First-principles data

Task: estimate the r²SCAN result for tetragonal ErFe₂Si₂ in I4/mmm, no. 139 (remark: 4f moments left out).
Answer: net magnetic moment 1.00 μB/atom

Q: What does r²SCAN+rVV10 give for orthorhombic SmInO$_{3}$ (remark: 4f moments left out)?
A: The net magnetic moment is 0.00 μB/atom.

Task: estimate the r²SCAN result for Y3Rh2In3 in P-62m.
Answer: net magnetic moment 0.00 μB/atom

Q: What does r²SCAN give for Dy$_{6}$Mn$_{23}$ in No. 225 (remark: 4f moments left out)?
A: The net magnetic moment is 1.20 μB/atom.
Measurements on it find a saturation moment per atom of 1.78 μB.

Q: What does r²SCAN give for Ca$_{2}$BiMnO$_{6}$ in No. 14?
A: The net magnetic moment is 0.00 μB/atom.

Q: What does r²SCAN give for ScTa$_{5}$C$_{5}$ in No. 12?
A: The net magnetic moment is 0.00 μB/atom.

Task: estimate the r²SCAN+U result for CrNb8Mo7O32 in Fmmm.
Answer: net magnetic moment 0.00 μB/atom

Task: estimate the r²SCAN+rVV10 result for Li$_{2}$NdZn$_{4}$ in No. 139 (remark: 4f moments left out).
Answer: net magnetic moment 0.00 μB/atom

Q: What does r²SCAN give for Ti$_{2}$ZnGa$_{3}$ in No. 65?
A: The net magnetic moment is 0.00 μB/atom.

Q: What does r²SCAN give for CaPb2O3 in Pnma?
A: The net magnetic moment is 0.00 μB/atom.

Q: What does r²SCAN give for Sm4CoAl in F-43m (remark: 4f moments left out; the magnetic order is undecided)?
A: The net magnetic moment is 0.00 μB/atom.

Task: estimate the PBEsol result for Sc$_{3}$Se$_{2}$S in No. 71.
Answer: net magnetic moment 0.00 μB/atom

Q: What does r²SCAN give for Rb$_{3}$GeS$_{3}$ in No. 12?
A: The net magnetic moment is 0.00 μB/atom.

Task: estimate the r²SCAN+rVV10 result for ilmenite-type CaSnO$_{3}$.
Answer: net magnetic moment 0.00 μB/atom

Task: estimate the PBE0 result for RbHf$_{2}$Sb$_{3}$O$_{12}$ in No. 167.
Answer: net magnetic moment 0.00 μB/atom

Task: estimate the r²SCAN result for Bi$_{2}$TiO$_{5}$ in No. 62.
Answer: net magnetic moment 0.00 μB/atom

Q: What does r²SCAN+rVV10 give for Lu3Ir in Pnma?
A: The net magnetic moment is 0.00 μB/atom.

Task: estimate the r²SCAN result for Th$_{3}$Ni$_{4}$Ge$_{4}$ in No. 71.
Answer: net magnetic moment 0.00 μB/atom

Task: estimate the r²SCAN+rVV10 result for La2I3Cl3 in Cm.
Answer: net magnetic moment 0.00 μB/atom

Q: What does r²SCAN give for MgScGaO$_{4}$ in No. 160?
A: The net magnetic moment is 0.00 μB/atom.

Task: estimate the r²SCAN result for Sc$_{2}$Mg$_{3}$Co in No. 123.
Answer: net magnetic moment 0.00 μB/atom

Q: What does r²SCAN+U give for Cs$_{2}$MnF$_{6}$ in No. 225 (remark: the magnetic order is undecided)?
A: The net magnetic moment is 0.33 μB/atom.

Task: estimate the revTPSS result for rock-salt ErBi (remark: 4f moments left out).
Answer: net magnetic moment 0.00 μB/atom

Q: What does r²SCAN give for Cu$_{7}$InP$_{16}$ in No. 1?
A: The net magnetic moment is 0.00 μB/atom.